optB86b-vdW predicts that Li2EuGeS4 (No. 121) has a volume of 20.1 Å³ per atom.